monoclinic vanadium iridium cobalt germanide (V2IrCoGe2) (Pm) was studied in HSE06 hybrid DFT, where its computed widest band gap in the vicinity of the Fermi level equals 1.362 eV and its computed energy separation between the highest filled and lowest empty states equals 1.362 eV. orthorhombic intermetallic LaNi2Zn5 (Immm) was studied in PET-OMat-S (machine-learned potential), where its average volume per atom equals 16.8 Å3/atom.